rev-vdW-DF2 run on overlayer of CO on Si-terminated C49-TiSi2(021) (a < c < b setting), slab cell with a surface area of 1.36 nm² (remark: not checked against measurements) finished: average chemisorption or physisorption energy per adsorbate at 11.1 per nm², negative if bound = -0.86 eV, average chemisorption or physisorption energy per adsorbate at 11.8 per nm², negative if bound = -0.80 eV
rev-vdW-DF2 run on ruthenium (0001) substrate carrying an adsorbed layer of atomic zinc, slab cell with a surface area of 1.02 nm² (remark: not checked against measurements) finished: average chemisorption or physisorption energy per adsorbate at 1.0 per nm², negative if bound = -1.64 eV, average chemisorption or physisorption energy per adsorbate at 15.7 per nm², negative if bound = -1.91 eV
RPBE//rev-vdW-DF2 run on cod/Rh(211), 1.78 nm² cell, cod: 1,5-cyclooctadiene (remark: not checked against measurements; a forced packing, past saturation) finished: average chemisorption or physisorption energy per adsorbate at 3.4 per nm², negative if bound = 0.50 eV